Simulation summary

With DFT (r2SCAN), we obtain for the point defect V_K^{0} in KAgCdS2 (space group P2/c) (30-atom simulation cell, with respect to the elemental phases) a formation energy of 3.79 eV.
With DFT (r2SCAN), we obtain for the point defect Ti_Rh^{0} in BaTiRhP2 (space group I-4m2) (25-atom simulation cell, with respect to the elemental phases) a formation energy of 0.09 eV.
With SOGGA11, we obtain for a neutral F vacancy (site 2 of 3) in CuGeF6 (space group P-1) (32-atom cell, from the pure elements) (remark: doubtful: it includes the strain energy of another functional's geometry) a formation energy of 1.95 eV.
With hybrid DFT (HSE06), we obtain for the point defect V_Sn^{0} (next to 2 Mg and 10 Sn) in MgSn5 (space group P-62m) (36-atom supercell, Mg-rich conditions) (remark: doubtful: it includes the strain energy of another functional's geometry) a formation energy of 0.44 eV.
With DFT (PBEsol), we obtain for the point defect V_Y^{0} (6-fold site) in Y2SSe2 (space group Cmcm) (30-atom simulation cell, with respect to the elemental phases) (remark: doubtful: the cell, or its vacuum, may be too small for this result) a formation energy of 6.73 eV.
With MS-B86bl, we obtain for the point defect V_Sb^{0} (next to 3 Sn) in BaGaSnSb3 (space group P21/m) (24-atom simulation cell, with respect to the elemental phases) (remark: doubtful: it includes the strain energy of another functional's geometry) a formation energy of 1.02 eV.
With GAM, we obtain for the point defect V_Mo^{0} (next to 7 Ta and 1 W) in Ta5WMo6 (space group Immm) (24-atom simulation cell, with respect to the elemental phases) (remark: doubtful: it includes the strain energy of another functional's geometry) a formation energy of 5.34 eV.
Calculations on the point defect V_W^{0} (site 1 of 2) in Nb2W2MoC5 (space group P3m1) (40-atom simulation cell, with respect to the elemental phases) with DFT (r2SCAN) yield a formation energy of 5.87 eV.